MgAgBi in F-43m, cubic
functional: DFT (PBEsol)
elastic constant C44: 24.68 GPa
Poisson's ratio (Hill average): 0.362
longitudinal speed of sound in a polycrystal: 3.282 km/s
transverse speed of sound in a polycrystal: 1.525 km/s
elastic Debye temperature: 176.5 K

zinc-blende CdTe in F-43m, +1% biaxial strain in the (001) plane
functional: DFT-LDA
energy relative to the unstrained cell: 0.894 meV/atom
mean in-plane stress, positive in tension: 0.438 GPa

SrGaSnH in P3m1, trigonal, under uniaxial strain of +1.5% in the [0001] direction
functional: DFT (PBEsol)
shear modulus (Hill average): 32.52 GPa
Young's modulus (Hill average): 77.77 GPa
elastic constant C11: 115.0 GPa
elastic constant C12: 29.72 GPa
elastic constant C13: 18.58 GPa

antiperovskite Ca3NSb
functional: DFT (PBEsol)
Poisson's ratio (Hill average): 0.168
longitudinal speed of sound in a polycrystal: 5.909 km/s
transverse speed of sound in a polycrystal: 3.732 km/s
elastic Debye temperature: 435.4 K